r2SCAN meta-GGA predicts that tetragonal HfGa (I41/amd) has a shortest Ga–Ga bond length of 2.50 Å and a minimum Hf–Ga interatomic distance of 2.77 Å. r2SCAN meta-GGA predicts that monoclinic Ta4NbMo (C2/m) has an average Bader volume of Ta of 17.6 Å3, an average Bader volume of Nb of 16.6 Å3 and an average Bader volume of Mo of 18.3 Å3. r2SCAN meta-GGA predicts that orthorhombic YSnGe (Cmcm) has an elastic modulus c44 of 42.1 GPa, an elastic modulus c55 of 73.7 GPa and an elastic modulus c66 of 49.5 GPa. r2SCAN meta-GGA predicts that Cs2KMg2H7 (I4/mmm) has a magnitude of the K quadrupole coupling constant of 0.094 MHz, a K NQR frequency ν_NQR (highest line) of 0.047 MHz, a V_zz at the Mg nucleus of -1.31 ×10²¹ V/m², a Mg-site field-gradient asymmetry parameter of 0.00, a magnitude of the Mg quadrupole coupling constant of 6.32 MHz and a Mg NQR frequency ν_NQR (highest line) of 1.90 MHz. r2SCAN meta-GGA gives tetragonal Ba2MgAgAu (P4/nmm) a mean atomic volume of 35 Å³ per atom. r2SCAN meta-GGA predicts that Sr4PbCeO8 (P2/m) has a conduction-band effective mass along b of 0.54 m_0, an electron effective mass along the a axis of 0.76 m_0 and an electron effective mass along the c axis of 5.0 m_0. r2SCAN+rVV10 gives tetragonal Cs2Sr2BiP (P4mm) a per-atom electron population of the occupied Cs(5p) states of 6.0, an occupied Cs 5p band center relative to the valence band maximum of -9.49 eV, a per-atom electron population of the occupied Bi(6s) states of 1.8, an occupied Bi 6s band center relative to the valence band maximum of -9.05 eV, a per-atom electron population of the occupied Bi(6p) states of 4.9 and an occupied Bi 6p band center relative to the valence band maximum of -0.47 eV. r2SCAN meta-GGA predicts that Ca2PtGaO6 (P21/c) has a magnitude of the Ga quadrupole coupling constant of 4.63 MHz and a Ga NQR frequency ν_NQR (highest line) of 2.41 MHz.